## ZrCrN2 (#123), constrained to the ZrTiN2 lattice
DFT-PBE results
average nearest-neighbor distance: 2.218 angstrom
average Cr-site bond length (6 nearest neighbors): 2.225 angstrom

## Hg4SSe2Te (#156)
PET-OMAD-S (machine-learned potential) results
volume per atom: 29 Å3/atom

## CrZn3Tl2Se4 (#115)
rev-vdW-DF2 results
density: 6.834 g/cc
average nearest-neighbor distance: 2.722 angstrom
unit-cell parameter a: 4.117 angstrom
length of lattice vector c: 13.95 angstrom
average Zn-site bond length (4 nearest neighbors): 2.570 angstrom

## Bi3GaSe3Te3, two-dimensional crystal, constrained to the Bi3SbSe3Te3 lattice
WC results
calculated lowest direct band-gap energy E_dir: 0.769 eV

## La2ScAlO6 (P4/mmm), at 2 GPa
DFT-r2SCAN results
unit-cell parameter a: 3.936 angstrom
length of lattice vector c: 7.736 angstrom
density: 6.177 g/cc
average nearest-neighbor distance: 2.069 angstrom
shortest Sc nearest-neighbour distance: 1.968 angstrom
longest Sc bond length in the first coordination shell: 2.061 angstrom

## AgCuBr2 (R3m), +2.25% uniaxial strain along [0001]
GFN1-xTB (tight binding) results
me*: 0.53 m0

## InGaAsSb (#8)
PET-MAD-S 1.6 (machine-learned potential) results
remark: doubtful: it includes the strain energy of another functional's geometry
E_f: -0.3 eV atom⁻¹

## D03 triiron aluminide
WC results
mean Fermi velocity ⟨vF⟩: 2.344 10⁵ m/s
largest local spin magnetic moment μ_spin: 2.309 μ_B
experimental value: ordered moment = 2.2 μB (for Fe, Fe_I site with eight Fe neighbours, ordered compound)